We ran r2SCAN+rVV10 on Zn2ZrS4 in Pnnm and found that its formation energy is -1.30 eV/atom.

We ran r2SCAN+rVV10 on Mo3S7 in Cm and found that its calculated least direct gap is 1.23 eV.

We ran r2SCAN on Cu5Mn2Ni in P4/mmm and found that its bulk modulus is 144 GPa.

When FeCr3TiTe6 in R3 is calculated with r2SCAN, the magnetic moment is 0.73 μB/atom.

When Mg5P3 in R-3m is calculated with r2SCAN+rVV10, the formation energy is -0.61 eV/atom.

When La4Mo6O19 in I23 (double counting: following, bands: r2scan, kelvin: 600) is calculated with r2SCAN+DMFT at 600 K, the magnetic ions' share of the states at the poorer edge of the gap by DMFT, taken as 0 if there is no gap or a wide band sets it is 0.00 %.

When CsCaP in P4/nmm is calculated with LAK, the density is 3.22 g/cm³ and the energy above competing phases is -113 meV/atom.

When the (11-22) surface of O2Sb in P-6m2 is calculated with r2SCAN, the surface energy is 0.37 J/m2.

We ran the RPA on the bulk modulus (on r2SCAN's orbitals) on Ga2S2Th3 in R-3m and found that its bulk modulus by the RPA is 119 GPa.

When the (1 3 2) surface of Al5Os8Re2Ta5 in I4/m is calculated with r2SCAN, the work function is 4.78 eV.

When Cr2Se5W in P63 is calculated with r2SCAN+rVV10, the formation energy is -0.69 eV/atom.

We ran r2SCAN+rVV10 on CdMn2Sn in I4/mmm and found that its density is 7.97 g/cm³, its cohesive energy is 2.92 eV/atom and its states at Fermi level is 0.608 per eV per atom.

When CuNbO4 in P21/m is calculated with r2SCAN, the density is 5.13 g/cm³, the energy above competing phases is -9 meV/atom and the cohesive energy is 5.57 eV/atom.

We ran r2SCAN on MgNiAl5 in P2/m and found that its density is 3.18 g/cm³, its energy above competing phases is 33 meV/atom, its cohesive energy is 3.68 eV/atom and its states at Fermi level is 0.32 per eV per atom.

We ran r2SCAN+rVV10 on the (1 1 0) surface of C6H2O2N4Se9S2 in C2 (remark: perhaps lowered by a distortion) and found that its surface energy is 0.18 J/m2.

We ran r2SCAN on Hf2Fe3Co in R-3m and found that its largest atomic moment is 2.51 μB, its magnetisation is 0.96 T, its size of the spin polarisation at Fermi level is 21 % and its lead of parallel spins over the best other order is 123 meV per magnetic atom.